Computed values

[MS-PBEl] TlNaCs2F6 [Fm-3m, #225], oxygen at the fluorine position, 16.7% O doping: total spin magnetic moment of the cell = 1 μ_B, highest spin magnetic moment among all atomic sites = 0.784 μ_B
[DFT (PBEsol)] AgNa2SbBr6 [R3, #146], neutral bromine vacancy (site 1 of 2), cell size N_atoms = 40: total spin magnetic moment of the cell = 1 μ_B, highest spin magnetic moment among all atomic sites = 0.391 μ_B
[vdW-DF-cx] rock-salt SrO [Fm-3m], W substituting for Sr, 1 in 16: total spin magnetic moment of the cell = 2 μ_B, highest spin magnetic moment among all atomic sites = 1.758 μ_B
[DFT (PBEsol)] Al6As5Sb [Pm, #6], neutral arsenic vacancy (site 2 of 5), cell size N_atoms = 24 (remark: doubtful): total spin magnetic moment of the cell = 0.104 μ_B, highest spin magnetic moment among all atomic sites = 0.009 μ_B
[mBEEF] ordered InTe0.375Se0.5S0.125 [P3m1, #156], neutral indium vacancy (site 3 of 8), cell size N_atoms = 48 (remark: doubtful: the moment doesn't fit the electron count, so bands are partly filled on this k-mesh): total spin magnetic moment of the cell = 0.556 μ_B, highest spin magnetic moment among all atomic sites = 0.044 μ_B
[DFT (PBEsol)] AlYCO [R-3m, #166], neutral aluminum vacancy, cell size N_atoms = 32 (remark: doubtful): total spin magnetic moment of the cell = 0.123 μ_B, highest spin magnetic moment among all atomic sites = 0.018 μ_B
[r2SCAN meta-GGA] wolframite-type MgMoO4 [P2/c], Ti substituting for Mo, 1 in 4: total spin magnetic moment of the cell = 2 μ_B, highest spin magnetic moment among all atomic sites = 0.771 μ_B
[r2SCAN meta-GGA] ordered Zr0.5Ti0.5FeIrAl [P-4m2, #115], neutral iridium antisite on the aluminum site (site 1 of 2), cell size N_atoms = 32 (remark: doubtful: the moment doesn't fit the electron count, so bands are partly filled on this k-mesh): total spin magnetic moment of the cell = 3.031 μ_B, highest spin magnetic moment among all atomic sites = 1.702 μ_B
[DFT (PBEsol)] nickel dioxide, nitrogen at the oxygen position in a sheet, 1 out of 24: total spin magnetic moment of the cell = 1 μ_B, highest spin magnetic moment among all atomic sites = 0.385 μ_B
[DFT-LDA] kesterite Cu2ZnSnSe4 [I-4], I substituting for Se, 1 in 20 (remark: doubtful): total spin magnetic moment of the cell = 0.002 μ_B, highest spin magnetic moment among all atomic sites = 0.000 μ_B
[r2SCAN meta-GGA] wurtzite cadmium sulfide [P6_3mc, #186], titanium at the cadmium position, 12.5% Ti doping: total spin magnetic moment of the cell = 1.969 μ_B, highest spin magnetic moment among all atomic sites = 1.497 μ_B
[r2SCAN meta-GGA] CoRaO6At [P312, #149], neutral astatine interstitial, cell size N_atoms = 27 (remark: doubtful: the moment doesn't fit the electron count, so bands are partly filled on this k-mesh): total spin magnetic moment of the cell = 0.689 μ_B, highest spin magnetic moment among all atomic sites = 0.154 μ_B